First-principles data

* hexagonal SnSiGe2 (space group #186), +1.6% (0001) biaxial strain: PBEsol density of states within about 0.2 eV of the Fermi energy 0.042 states/eV per atom, strain-induced change in total energy 5.497 meV/atom, mean in-plane stress (negative in compression) 2.249 GPa